First-principles data

At the PBEsol level, Si: silicon with 3 N added, in charge state −1, structure 50fcde shows an E − E_start of 0.28 eV.